Calculated properties

Cd4STe3 (C2/m)
functional: PBEsol
remark: without LO-TO splitting
ω_max(Γ): 178 1/cm

Pd3MoSe5 (R3)
functional: PBEsol
remark: without LO-TO splitting
ω_max(Γ): 276 1/cm

hcp Cd
functional: PET-OMat-S (machine-learned potential)
remark: doubtful: it relaxed to a cell whose proportions differ from the given one's by over 8%; without LO-TO splitting
ω_max(Γ): 101 1/cm

Hf2Nb2Zn (I4/mmm)
functional: PBEsol
remark: without LO-TO splitting
ω_max(Γ): 223 1/cm